TPSS run on potassium chloride KCl2 in C2/m, (010) slab, 4.3 Å thick film (remark: doubtful: it includes the strain energy of another functional's geometry) finished: γ_surf = 0.20 J m-2
rVV10 run on (11-20)-oriented CaGeO6Se surface in P312, 7.3 Å thick film (remark: doubtful: it includes the strain energy of another functional's geometry) finished: γ_surf = 1.19 J m-2
r2SCAN+D3(BJ)+SOC run on Ca3La4 intermetallic in I4/mmm, (101) slab, 3.7 Å thick film (remark: doubtful: it includes the strain energy of another functional's geometry) finished: γ_surf = 0.75 J m-2
PET-OMAD-S (machine-learned potential) run on (001)-oriented GeSc2Te4 surface in P-1, 12.8 Å thick film finished: γ_surf = 0.87 J m-2
SevenNet-l3i5 (machine-learned potential) run on Hf2N2Se in Immm, (100) surface, 7.1 Å film finished: γ_surf = 1.29 J m-2
r2SCAN+SOC run on Y4Au3Zn in P4/mmm, (110) surface, 10.1 Å film (remark: doubtful: it includes the strain energy of another functional's geometry) finished: γ_surf = 1.09 J m-2
HSE06 hybrid DFT run on ScAlGe in C2/m, (100) surface, 4.1 Å film (remark: doubtful: it includes the strain energy of another functional's geometry) finished: γ_surf = 1.11 J m-2
r2SCAN+D3(BJ)-ATM run on calcium tin oxide CaSnO3 in Cmcm, (110) slab, 6.0 Å thick film finished: γ_surf = 1.61 J m-2
DFT-LDA run on (111)-oriented AuCu3-type Al3U surface, 12.2 Å thick film (remark: not the ground state; doubtful: it includes the strain energy of another functional's geometry) finished: γ_surf = 1.76 J m-2
HSE06 hybrid DFT run on RhNiCu2 intermetallic in C2/m, (010) slab, 3.8 Å thick film (remark: doubtful: it includes the strain energy of another functional's geometry) finished: γ_surf = 1.42 J m-2
HISS+SOC run on TaGeSb in P4/nmm, (100) surface, 7.4 Å film (remark: doubtful: it includes the strain energy of another functional's geometry) finished: γ_surf = 1.73 J m-2
HSE06 hybrid DFT run on Ti5In intermetallic in Cmmm, (100) slab, 8.2 Å thick film (remark: doubtful: it includes the strain energy of another functional's geometry) finished: γ_surf = 1.83 J m-2
r2SCAN meta-GGA run on Fe2Co5Si in Pbam, (100) surface, 9.6 Å film finished: γ_surf = 2.48 J m-2
DFT (PBEsol) run on NbRu2RhAl2 intermetallic in P4mm, (110) slab, 6.5 Å thick film finished: γ_surf = 2.34 J m-2
r2SCAN meta-GGA run on cobalt platinum nickel silicide CoPtNiSi3 in R3m, (11-20) slab, 7.4 Å thick film (remark: doubtful: the cells may differ in a second way, such as a distortion that only some of them made, so their differences needn't come from the stated change) finished: γ_surf = 1.69 J m-2
WC run on Zr6Ru5Pd intermetallic in Immm, (001) slab, 6.9 Å thick film (remark: doubtful: it includes the strain energy of another functional's geometry) finished: γ_surf = 2.36 J m-2
HSE06 hybrid DFT run on calcium iron nitride Ca3FeN3 in Cmcm, (110) slab, 12.8 Å thick film (remark: doubtful: it includes the strain energy of another functional's geometry) finished: γ_surf = 1.60 J m-2
DFT (PBEsol) run on Pt2Cu intermetallic in Pnma, (001) slab, 4.1 Å thick film finished: γ_surf = 2.05 J m-2
DFT (PBEsol) run on Ba2Au5Ga intermetallic in I4mm, (100) slab, 16.3 Å thick film finished: γ_surf = 0.71 J m-2
MACE-MPA-0 (machine-learned potential) run on CrAl intermetallic in Imma, (110) slab, 11.0 Å thick film finished: γ_surf = 2.01 J m-2
HSEsol run on Sc5Co4Ga intermetallic in P4/mmm, (110) slab, 8.8 Å thick film (remark: doubtful: it includes the strain energy of another functional's geometry) finished: γ_surf = 1.79 J m-2
rev-vdW-DF2 run on (11-20)-oriented CSbTi2 surface in R-3m, 4.8 Å thick film (remark: doubtful: it includes the strain energy of another functional's geometry) finished: γ_surf = 1.93 J m-2
r2SCAN+rVV10 run on Y2Ni2Cu3 in C2/m, (100) surface, 13.2 Å film finished: γ_surf = 1.39 J m-2
DFT (PBEsol) run on magnesium ruthenium oxide MgRuO4 in P2/c, (001) slab, 5.0 Å thick film finished: γ_surf = 1.05 J m-2
HSE06 hybrid DFT run on Au2In6Sn in P-3m1, (10-10) surface, 4.0 Å film (remark: doubtful: it includes the strain energy of another functional's geometry) finished: γ_surf = 0.63 J m-2
DFT (PBEsol) run on Y4CuIn intermetallic in P21/m, (100) slab, 10.4 Å thick film finished: γ_surf = 1.08 J m-2
MACE-MPA-0 (machine-learned potential) run on lanthanum palladium telluride La2Pd2Te in P4/mbm, (100) slab, 3.9 Å thick film finished: γ_surf = 0.67 J m-2
mBEEF run on Sc2Ga3AlN6 in C2/m, (100) surface, 9.1 Å film (remark: doubtful: it includes the strain energy of another functional's geometry) finished: γ_surf = 2.10 J m-2
r2SCAN meta-GGA run on SrMgSn intermetallic in Pnma, (100) slab, 4.0 Å thick film finished: γ_surf = 0.87 J m-2
TM run on KAu3Sn3 intermetallic in Pmmn, (010) slab, 11.5 Å thick film (remark: doubtful: it includes the strain energy of another functional's geometry) finished: γ_surf = 0.73 J m-2
DFT (PBEsol) run on (010)-oriented B2Ba2NiO6 surface in C2/m, 7.9 Å thick film finished: γ_surf = 0.89 J m-2
DFT-LDA run on Ca2MgO3 in P-3m1, (11-20) surface, 6.5 Å film (remark: doubtful: it includes the strain energy of another functional's geometry) finished: γ_surf = 1.82 J m-2